Compound, Symmetry, System, Theory, Remark, Energy of substitution [eV]
HfTi5Nb2N8, I4/mmm, "Ti-site Mo (site 1 of 2), 1 out of 10", PBEsol, -, 2.97
Nb3V2CN4, P3m1, "Nb-site Bi (site 1 of 3), 1 out of 12", N12, doubtful: it includes the strain energy of another functional's geometry, 7.02
chalcopyrite copper aluminium diselenide, -, "Al-site Hg, 1 out of 8", AM05, doubtful: it includes the strain energy of another functional's geometry, 1.81
CoPt5, P-62m, "Al substituting for Pt (next to 2 Co and 10 Pt), 1 in 30", optPBE-vdW, doubtful: it includes the strain energy of another functional's geometry, -2.50
La4Ge3, I-43d, "Ge-site Bi, 1 out of 12", MS-PBEl, doubtful: it includes the strain energy of another functional's geometry, -0.24
melilite-type Sr2MnGe2OS6, -, "O-site P, 1 out of 4", r2SCAN, not the ground state; doubtful, 5.04
Cd5Zn2Se7, R3m, "Se-site Bi (site 3 of 7), 1 out of 21", r2SCAN, -, 2.60
purple gold (AuAl2), -, "Al-site Sn, 1 out of 16", r2SCAN, -, 0.89
LaAgMo2O8, I-4, "Cu substituting for Ag, 1 in 4", HSE06, doubtful: it includes the strain energy of another functional's geometry, 0.40
TiCuAl6, P4/mmm, "Ti-site W, 1 out of 4", SCAN, doubtful: it includes the strain energy of another functional's geometry, 1.25
Sn2Ge4Te7, R-3m, "Ge-site Si (site 2 of 2), 1 out of 16", rVV10, -, 0.61
In3Al5P6As2, Pm, "In-site Pb (site 2 of 3), 1 out of 6", PBEsol, -, 1.53
Ca2MgAu3Al4, C222, "Al-site In (site 1 of 3), 1 out of 12", PET-OMAD-S (machine-learned potential), -, 0.57
cadmium selenide, Fm-3m, "Cd-site Sr, 1 out of 16", HSE06, doubtful: it includes the strain energy of another functional's geometry, -3.07
MgCd5Te6, P2, "Cd-site In (site 3 of 3), 1 out of 10", PBEsol, doubtful, 0.72
MgCd5SeTe5, Pm, "Se-site P, 1 out of 4", HSE06, doubtful: it includes the strain energy of another functional's geometry, 2.57